| Crystal | Symmetry | System | Theory | Remark | Result |
|---|---|---|---|---|---|
| vacancy-compensated Ca-doped Pca2₁ HfO₂, Ca on 6.25% of cation sites and vacancies on 3.12% of O sites | - | +2% biaxially strained (001) film, disorder represented by a single Hf₃₀Ca₂O₆₂ SQS, concerted polarization flip along the tetragonal pathway | r²SCAN+rVV10 | - | volume per cation at the transition state 34.38 Å3; theoretical electronic band gap (at the transition state) 4.39 eV |
| pristine copper (100) substrate | - | O atom (bonded to H and C, and to Cu of the surface; donating an H bond to O) of intact adsorbed acetylacetone (enol), θ = 0.99 nm⁻² | r²SCAN+rVV10 | - | O–H bond length 1.01 angstrom; O–C bond length 1.42 angstrom; adsorbate–surface O–Cu bond length 2.10 angstrom; H···O hydrogen-bond length (as donor) 1.59 angstrom; height along the surface normal, measured from the adsorbate-free slab's topmost heavy atom 2.1 angstrom |
| amorphous In-Ga oxide (In:Ga = 2:1) | - | O atom (bonded to 2 In and 1 Ga; 3.02 Å from the defect) at an O vacancy holding one H (charge -1; as H on metal; the missing O was bonded to 2 In and 1 Ga; nearest metals In at 1.9 Å, In at 2.0 Å, Ga at 2.8 Å, In at 3.4 Å and In at 3.4 Å) | r2SCAN | not checked against measurements; a learned potential made the glass; it may ionize in a larger cell; metals trap two of the electrons, and in HSE06 such forms are almost never as stable as charge +1; includes a lasting rearrangement of the glass; without the cell's charged background, about 0.2 eV higher per unit of positive charge; with the core hole its sign may differ | initial-state contribution to the O 1s binding energy shift from the average over O atoms in the defect-free film -0.33 eV; initial-state oxygen 1s core-electron binding energy minus that of the same atom without the defect 0.12 eV |
| diamond cubic Si | Fd3̄m | bismuth-silicon pair (Bi_Si–Siᵢ), total magnetization (μB): 0 for q = +3, 1 for q = +2 | HISS | one charge is never the lowest (negative U); the pair isn't bound at some charges; the carrier changes its orbital on the way; such barriers missed their lab check, and real ones can be far lower | Marcus barrier height for electron trapping at the defect with charge +3 0.34 eV; classical hole capture barrier at charge +2 from the configuration coordinate diagram 0.00 eV; Marcus-theory energy barrier to hole capture, initial charge +2 0.02 eV |
| amorphous In-Ga-Zn oxide (In:Ga:Zn = 3:2:1) | - | O atom (neighbours Ga at 1.83 Å (which has 5 O), In at 2.07 Å (5 O), In at 2.13 Å (6 O)), defect-free, quenched sample 7, 1 eV broadening, energy scale calibrated to ZnO's measured peak | r²SCAN with half a core hole | such values missed their lab check; a learned potential made the glass | oxygen K-edge photoabsorption onset (defined by σ reaching 0.25 Mb) 531.51 eV; normalized first moment of the O K-edge XAS spectrum over 528–548 eV 538.85 eV; O K-edge XAS peak position (1st of 4 peaks) 533.2 eV; E_peak (O K-edge XAS, 2nd of 4 peaks) 534.9 eV; O K-edge XANES peak position (peak 3 of 4) 537.5 eV; location of the 4th of 4 maxima in the O K-edge absorption cross-section 544.3 eV |
| amorphous In-Ga oxide (In:Ga = 1:5) | - | Ga atom (bonded to 4 O at 1.79 to 1.91 Å) (the higher in coupling of 2 such), defect-free, quenched sample 3 | HSE06 on r²SCAN geometries | such values missed their lab check; a learned potential made the glass | ⁷¹Ga quadrupolar coupling constant C_Q 18.7 MHz |
| SiC | P63mc | interstitial B at the C core of the basal 90° Shockley partial, 4H polytype, Burgers vector 1/3⟨1-100⟩, line along ⟨11-20⟩, glide plane (0001), core structure: glide set, with the double-period reconstruction, one defect per 12.3 Å of line | r2SCAN | not checked against measurements | +1/-1 charge-state transition energy at the dislocation core, referenced to the bulk valence band edge 0.96 eV; charge transition level ε(+3/+2) in the bulk, relative to the VBM 0.56 eV; charge transition level ε(+2/+1) in the bulk, relative to the VBM 1.12 eV; charge transition level ε(+1/-1) in the bulk, relative to the VBM 2.16 eV |
| O vacancy near the amorphous HfO₂/amorphous Al₂O₃ interface | - | a-HfO₂ side, 1.9 Å from interface 1, site with 3 Hf nearest neighbors | HISS | one site in one model; shallow levels aren't counted; the defect moves or rebonds away from this site; a lower structure may be missing | stable charge state at the a-HfO₂ VBM 2 e; thermodynamically stable charge state for EF at the a-HfO₂ CBM -2 e |
| Ru₂Al₃ | I4/mmm | boron hopping between interstitial positions, direction of minimum diffusion coefficient: [001] | RPBE + harmonic transition-state theory on rescaled r²SCAN geometries and vibrations | not checked against measurements | log₁₀ D (D in m²/s) at 100 °C -32.1; log₁₀ D (D in m²/s) at 400 °C -20.2; log₁₀ D (D in m²/s) at 800 °C -14.7; activation energy for diffusion from the Arrhenius slope at 400 °C 1.98 eV; log₁₀[D₀/(m² s⁻¹)] at 400 °C -5.5 |
| clean rutile SnO₂(110) surface | - | etch step *OH + *OH → *O + H2O(g) (H2O forming from OH and a neighbouring OH; once the site has reacted with 2 HF), supercell cross-section 1.29 nm² | HSE06-D3(BJ)//r²SCAN+rVV10 | not checked against measurements; sensitive to the slab's thickness; the initial surface may have a lower form | activation energy 2.33 eV; reverse activation energy relative to the adsorbed products 0.80 eV |
| HfC | Fm3̄m | solute Ge atoms, chemical-potential range limited by precipitation of the pure elements or by vacancies forming spontaneously, without other compounds as competing phases | RPBE on r²SCAN geometries | the same calculation in r2SCAN missed its lab check | Hf-rich equilibrium activation enthalpy of diffusion via V_Hf, with its most stable site as the zero of energy 13.68 eV; equilibrium activation energy Q for diffusion via C vacancies in the Hf-rich limit, measured from its lowest-energy site 3.12 eV; equilibrium activation energy Q for diffusion via Hf vacancies in the C-rich limit, measured from its lowest-energy site 10.32 eV; C-rich equilibrium activation enthalpy of diffusion via V_C, with its most stable site as the zero of energy 4.24 eV |
| α-Al₂O₃ | - | platinum interstitial defect (Ptᵢ), total magnetic moment 1 μB for q = -1 and 0 μB for q = -2, metastable configuration at q = -1 | DD-r²SCAN + one-dimensional multiphonon theory with HSE06 coupling | one charge is never the lowest (negative U); one vibration describes it poorly; depends on where the coupling is taken; such values missed their lab check badly, and real capture can be far faster | electron-capture cross section of the -1 charge state at 300 K, direct multiphonon process 4.8e-23 cm² |